Simulation summary

orthorhombic RuFeCd$_{2}$O$_{6}$ in Cmcm, no. 63
functional: PBE+U
maximum local spin moment: 4.180 μB

trigonal MgCo$_{2}$O$_{3}$ in P3m1, no. 156
functional: mBJ
maximum local spin moment: 2.735 μB

monoclinic Cs$_{2}$Ni$_{2}$Cl$_{3}$I$_{3}$ in Cm, no. 8, spins ferromagnetic
functional: DFT-PBE
maximum local spin moment: 1.364 μB

monoclinic CdMnTe$_{2}$ in Cm, no. 8
functional: DFT (r2SCAN)
maximum local spin moment: 4.314 μB